Calculated properties

| Formula | Space group | Functional | Calculated minimum direct gap minus fundamental gap from G0W0, excluding exciton binding [eV] |
|---|---|---|---|
| Y3InO6 | R-3, rhombohedral | G₀W₀@r2SCAN | 0.17 |